DFT results

transition-state theory on rev-vdW-DF2//r2SCAN+rVV10 run on bare TiN(100), reaction BuPO3H2 → O2P(OH)Bu* + H* (by O-H scission, with the H going to the surface's N; BuPO3H2 = butylphosphonic acid), 1.16 nm² cell, gas at 10 Pa (remark: this method missed its lab check on sticking probabilities; no saddle was found; the adsorbed molecule has all but reacted) finished: log10 of the site-normalized forward reaction rate in s⁻¹ at 250 °C, treating the reaction as irreversible = 4.3
transition-state theory on rev-vdW-DF2//r2SCAN+rVV10 run on clean (110) surface of tungsten, reaction MoCl5 → MoCl4* + Cl* at a full inhibitor layer of diethyl sulfide (bound by Et2S → C2H5S* + C2H5*; 2.7 per nm²), less one molecule per cell,, 1.48 nm² periodic slab, gas held at 10 Pa (remark: not checked against measurements; no saddle was found; the inhibitors move aside, over an unknown barrier; the products lie above the transition state; with estimated vibrations) finished: log10 of the site-normalized forward reaction rate in s⁻¹ at 400 °C, treating the reaction as irreversible = 4.1